formula & space group & system & theory & remark & result & measured \\
\hline
TaNbPdSe$_{6}$ (tantalum niobium palladium selenide) & Cm & - & MS-B86bl & doubtful: it includes the strain energy of another functional's geometry & E$_{f}$ -0.64 eV/atom & - \\
C$_{14}$H$_{9}$I & Pnma & - & r²SCAN+D4+SOC & doubtful & direction-averaged hole mass m$_{h}$ (harmonic mean) 3.873 m₀ & - \\
MgCd2Zn3Te6 & Cm & -2.25% biaxial strain in the (010) plane, other dimensions held & HSE06 hybrid DFT & - & calculated VBM–CBM gap 1.97 eV & - \\
In5N3As2 & C2 & - & DFT (PBEsol) & - & E$_{f}$ 0.04 eV/atom & - \\
Mn-Co-Ni compound MnCoNi$_{14}$ & Amm2 & - & DFT (PBEsol) & - & mean atomic volume 10.5 Å³ per atom & - \\
cubic perovskite CaVO$_{3}$ & - & at the lattice parameters of SrVO$_{3}$ & WC & - & electronic density of states near the Fermi level (within about 0.2 eV) 0.337 states/eV per atom & - \\
perovskite potassium metatantalate & - & (110) plane strained biaxially by +2% & WC & - & conduction-band effective mass 0.41 m₀ & unstrained KTaO3 (perovskite, Pm-3m): electron mass = 0.8 m_e (density-of-states, Seebeck coefficient) \\
Cr-Ru compound Cr$_{4}$Ru & I4/m & (100) plane strained biaxially by -3% & OFR2 & - & electronic density of states near the Fermi level (within about 0.2 eV) 1.091 states/eV per atom & - \\
niobium(IV) sulfide & R3m & - & r²SCAN+D3(BJ) & - & E$_{f}$ -1.26 eV/atom & NbS2 (phase not stated): formation enthalpy = -356 kJ/mol, or -1.23 eV/atom (298.15 K) \\
ordered ZrSSe$_{0.5}$Te$_{0.5}$ & P2$_{1}$/m & - & BEEF-vdW & - & electronic density of states near the Fermi level (within about 0.4 eV) 0.198 states/eV per atom & - \\
Ti-Ag compound TiAg & Pm-3m & - & WC & doubtful & magnetic moment 0.49 μB/atom & - \\
Rb$_{2}$CsYF$_{6}$ (rubidium cesium yttrium fluoride) & Fm-3m & - & HSE06 hybrid DFT & - & optical absorption threshold at 10 per micron 9.294 eV; optical reflectivity at a wavelength of 589 nm 2.652 %; index of refraction n for 589 nm light 1.389; imaginary refractive index (589 nm) 0.000; index of refraction n for 193 nm light 1.470; imaginary refractive index (193 nm) 0.000 & - \\
Co-Sn compound CoSn & C2/m & - & r2SCAN meta-GGA & - & E$_{f}$ 0.10 eV/atom & CoSn (P6/mmm): formation enthalpy = -7 kcal/mol (298 K) \\
C$_{6}$H$_{8}$FNS$_{2}$ & P4$_{1}$ & - & SevenNet-0+D3(BJ) (machine-learned potential) & - & single-crystal elastic constant C44 7.48 GPa; ν (Hill average) 0.390 & - \\
Mo$_{3}$PtB$_{4}$ (molybdenum platinum boride) & Pmmm & under uniaxial strain of +1% in the [100] direction & optB88-vdW & - & electronic density of states near the Fermi level (within about 0.2 eV) 0.491 states/eV per atom & - \\
CaMn$_{2}$NP & Cmcm & - & MACE-MPA-0 (machine-learned potential) & - & incompressibility 124 GPa & - \\